{"compound": "ZnSiCl6", "system": "sheet", "method": "PBE", "ionization potential [eV]": 7.6}
{"compound": "SnPtS2Se2", "space_group": "P2/m", "system": "two-dimensional (2D) nanosheet, 2 layers", "method": "r²SCAN+rVV10", "ionization potential [eV]": 5.9}